Calculated properties

| Compound | Space group | Functional | Mean Bader charge (La) [e] | Mean Bader charge (Ni) [e] | Mean Bader charge (Zn) [e] |
|---|---|---|---|---|---|
| La3NiZn3 | Imm2 | r2SCAN | 1.17 | -0.94 | -0.86 |